## Ni3Au3Sn2 (Amm2)
r²SCAN results
remark: doubtful: it includes the strain energy of another functional's geometry
E_f: 0.1 eV atom⁻¹

## InBN2 (Pmm2)
LDA results
remark: doubtful: it includes the strain energy of another functional's geometry
E_f: -0.2 eV atom⁻¹

## IrCo2Ni (P4/mmm)
WC results
remark: not the ground state; doubtful: it includes the strain energy of another functional's geometry
E_f: 0.1 eV atom⁻¹

## CdGeNBi (P3m1)
GGA-PBE results
E_f: 0.4 eV atom⁻¹

## ZnSnH6 (Imma)
PET-OMat-S (machine-learned potential) results
E_f: 0.3 eV atom⁻¹

## Ge2SSe (Amm2)
LDA results
remark: doubtful: it includes the strain energy of another functional's geometry
E_f: -0.3 eV atom⁻¹

## Pt2Si (Fm-3m)
GGA-PBE results
E_f: -0.7 eV atom⁻¹
observed: Pt2Si (I4/mmm): formation enthalpy = -213.4 kJ/mol

## AlVO4 (I41/a)
MS2 results
remark: doubtful: it includes the strain energy of another functional's geometry
E_f: -2.6 eV atom⁻¹

## CsNiAs2Te7 (C2)
MACE-MPA-0 (machine-learned potential) results
remark: doubtful: it relaxed to a cell whose proportions differ from the given one's by over 8%
E_f: -0.2 eV atom⁻¹

## Cu2MgSnS4 (P-3m1)
GGA-PBE results
E_f: -0.4 eV atom⁻¹

## GeCdZn4O6 (R3)
LDA results
E_f: -1.6 eV atom⁻¹

## MoRe (Cmm2)
r²SCAN results
remark: doubtful: it includes the strain energy of another functional's geometry
E_f: 0.1 eV atom⁻¹